Within DFT (PBEsol), TaNi6Cd (P4/mmm) is found to have a N(E) within ~0.2 eV of EF of 0.881 states/eV per atom, a polycrystalline shear modulus in the Voigt-Reuss-Hill approximation of 88.89 GPa, a Young's modulus E in the Hill approximation of 232.9 GPa, a C11 of 281.6 GPa, a C12 of 170.8 GPa and a C13 of 166.3 GPa.

Within DFT (r2SCAN), NbW4Mo (C2/m) (+3% uniaxial strain parallel to [010]) is found to have a N(E) within ~0.2 eV of EF of 0.372 states/eV per atom, an E_strained − E_unstrained of 14.48 meV atom⁻¹ and a uniaxial stress σ (positive in tension) of 9.411 GPa.